Calculated properties

ScAu4Sn (P6/mmm); r2SCAN+SOC; N(E) within ~0.2 eV of EF 0.387 states/eV per atom